Simulation summary

r2SCAN meta-GGA run on MgH(BH4) (I2_12_12_1) finished: formation energy = -0.23 eV/atom
r²SCAN+rVV10 run on KPaSe3 (Pm-3m) finished: formation energy = -1.54 eV/atom
r2SCAN meta-GGA run on KNa2VO4 (I-42m) finished: formation energy = -2.36 eV/atom
r2SCAN meta-GGA run on BaMnAs2 (Cmcm) finished: formation energy = -0.94 eV/atom
r2SCAN meta-GGA run on PbMgB2O5 (P-1) finished: formation energy = -2.40 eV/atom
r2SCAN meta-GGA run on BaNi3Sb3 (Pm-3) finished: formation energy = -0.38 eV/atom
r2SCAN meta-GGA run on Na2TiWO4 (Pmma) finished: formation energy = -2.33 eV/atom
r2SCAN meta-GGA run on ThPtIn (Pnma) finished: formation energy = -1.00 eV/atom
r2SCAN meta-GGA run on YAsTe (Pnma) finished: formation energy = -1.36 eV/atom
r2SCAN meta-GGA run on Hf8Pt3B6 (Cmmm) finished: formation energy = -0.92 eV/atom
DFT (PBE) run on Ag2YScO4 (C2/m) finished: formation energy = -2.26 eV/atom
r2SCAN meta-GGA run on Lu5Re2O12 (C2/m) finished: formation energy = -3.15 eV/atom